Within r2SCAN meta-GGA, the (001) surface of Mn3Co (Cmcm) is found to have an electron work function of 4.59 eV.

A (11-20)-oriented surface of hexagonal Fe3 Si1 Zr2 (P6_3/mmc, #194) was studied in r2SCAN meta-GGA, where its electron work function equals 4.05 eV.

Within r2SCAN+rVV10, a (010)-oriented surface of orthorhombic As1 Te1 Zr1 (Immm, #71) is found to have an electron work function of 5.06 eV.

Within r2SCAN meta-GGA, the (010) surface of CoAlGe (Pnma) is found to have an electron work function of 4.79 eV.

A (10-17)-oriented surface of rhombohedral Al3 Ca2 Si1 (R-3m, #166) was studied in r2SCAN meta-GGA, where its electron work function equals 3.21 eV.

A (211)-oriented surface of tetragonal Co8 Fe1 (I4/mmm, #139) was studied in r2SCAN meta-GGA, where its electron work function equals 4.55 eV.

The (30-31) surface of GdHg3 (P63/mmc) was studied in r2SCAN meta-GGA, where its electron work function equals 3.82 eV.

Within r2SCAN meta-GGA, a (110)-oriented surface of Tl-1201 (TlSr2CuO5) (P4/mmm, #123) is found to have an electron work function of 5.02 eV.

A (112)-oriented surface of tetragonal In1 Pt5 Si1 (P4/mmm, #123) was studied in DFT (PBEsol), where its electron work function equals 5.21 eV.

Within r2SCAN meta-GGA, a (110)-oriented surface of orthorhombic La1 Pt1 Si2 (Cmcm, #63) is found to have an electron work function of 2.93 eV.

A (103)-oriented surface of tetragonal Al1 La1 Pd2 Zn1 (P4/nmm, #129) was studied in r2SCAN meta-GGA, where its electron work function equals 3.75 eV.

Within r2SCAN meta-GGA, a (11-20)-oriented surface of hexagonal Co4 Cu1 Sm1 (P-6m2, #187) is found to have an electron work function of 3.82 eV.